Simulation summary

Si3Ge (space group P-4m2) in which Te replaces 6.25% of the Ge atoms (7.5×10²⁰ cm⁻³), ordered alloy, periodic array of neutral dopants, at the undoped r2SCAN lattice | DFT (r2SCAN) (remark: not checked against measurements; rough, as the carriers share unlike valleys) | mean normal strain (εxx + εyy + εzz)/3 on freeing the cell 0.224 % | lattice strain parallel to c on releasing the cell constraint 0.392 % | relative linear expansion perpendicular to c expected on cell optimization 0.140 % | dopant lattice expansion coefficient β = (Δa/a)/N 2.97 Å3 | calculated bandgap shift caused solely by the dopants' lattice strain 0.002 eV
InGaZnO4 (R3m) with Hf on 11.1% of the Ga sites (1.4×10²¹ cm⁻³), crystal with Ga and Zn in separate layers, periodic array of neutral dopants, at the undoped r2SCAN lattice | DFT (r2SCAN) (remark: not checked against measurements) | mean normal strain (εxx + εyy + εzz)/3 on freeing the cell 0.582 % | lattice strain parallel to c on releasing the cell constraint 0.545 % | relative linear expansion perpendicular to c expected on cell optimization 0.601 % | dopant lattice expansion coefficient β = (Δa/a)/N 4.27 Å3 | calculated bandgap shift caused solely by the dopants' lattice strain -0.066 eV